First-principles data

Within ωB97M-V//ωB97X-D3(BJ), AlHFCl⁺ → AlHCl⁺ + F (gas phase) (remark: not checked against measurements) is found to have a dissociation energy at 0 K of 2.60 eV.
wurtzite GaN with Y on 16.7% of the cation sites ((0001) film at +2% biaxial strain, one quasi-random Ga40Y8N48 cell) was studied in r2SCAN+rVV10, where its volume per cation equals 25.09 Å^3, its lattice parameter ratio c/a equals 1.541, its average internal cell parameter u, in units of c equals 0.3896 and its mean of the two in-plane normal stresses (positive in tension) equals 6.2 GPa.
Within rev-vdW-DF2, atomic Co adsorbed on Si-terminated CoSi2(111) precovered with 16.1 Si per nm² (supercell area of 1.12 nm²) is found to have a nearest surface Si distance from adsorbate Co of 2.23 angstrom.
gaseous CF2ClI (name: chlorodifluoroiodomethane) was studied in binary-encounter-Bethe (BEB) theory on Hartree-Fock orbitals with an ωB97M-V threshold (remark: not checked against measurements), where its peak total electron-impact ionisation cross-section equals 10.6 Å² and its incident electron energy at maximum ionization cross section equals 78 eV.